Calculated properties

HISS run on BaPdP, film with its surfaces parallel to the (11-20) planes, ~8 Å thick, indexed on the ordered crystal's axes, outermost Ba replaced by Ca finished: calculated band gap = 0.22 eV
HSE06 run on CaP4 (space group P21/c), (010) surface, 5.2 Å film finished: calculated band gap = 1.11 eV
r²SCAN run on SrMgAgAl₂ (space group Imm2, no. 44) finished: calculated band gap = 0.00 eV
HISS run on SrGe₂P₂ (space group R-3m, no. 166), 2D form, 1-layer finished: calculated band gap = 1.46 eV
r²SCAN run on TiTaC (space group P3m1, no. 156) finished: calculated band gap = 0.00 eV
BEEF-vdW run on SnGeTe₃ (space group P-31m, no. 162), 2D form, 1-layer finished: calculated band gap = 0.00 eV
HSE06 run on CdZn2Te3 (space group Imm2), (010) surface, 13.2 Å film finished: calculated band gap = 2.24 eV
evGW0@r2SCAN run on Li₄Mg₄BiAs₃ (space group P-43m, no. 215) finished: calculated band gap = 1.44 eV
HSE06 run on W₂Al (space group P-3m1, no. 164), (11-20) surface plane, film 6.6 angstroms in thickness finished: calculated band gap = 0.00 eV
HSE06 run on Pt₃Cu₇ (space group C2/m, no. 12), (010) surface plane, film 3.7 angstroms in thickness finished: calculated band gap = 0.00 eV
r2SCAN+SOC run on Pt₅PdCu₄ (space group P4/mmm, no. 123) finished: calculated band gap = 0.00 eV
HSE06 run on Sr₃Bi₂ (space group R-3c, no. 167), (0001) surface plane, film 10.8 angstroms in thickness finished: calculated band gap = 0.48 eV